DFT results

Task: estimate the HSE06 result for the neutral point defect v_Nb (13-fold site) in trigonal Nb6FeSn2 (space group P31m) (27-atom cell, from the pure elements) (remark: doubtful: it includes the strain energy of another functional's geometry).
Answer: defect formation enthalpy ΔH_f 2.15 eV